DFT results

Crystal, Space group, Case, Functional, Remark, Result, experimental value
AlBNP, #156, -3% [1-100] uniaxial strain, PET-MAD-S 1.6 (machine-learned potential), -, mean atomic volume 11 Å^3/atom, -
Ag2O, #63, -, HSE, -, calculated bandgap 0.8 eV, Ag2O (Pn-3m): band gap = 1.46 eV (p-type)
Cs2ThBrCl4I, #107, -, HSE, -, calculated bandgap 5.1 eV, -
Mg2Ga2S5, #164, -, LDA, without LO-TO splitting, maximum zone-center phonon frequency (no LO-TO splitting) 467 cm^-1, -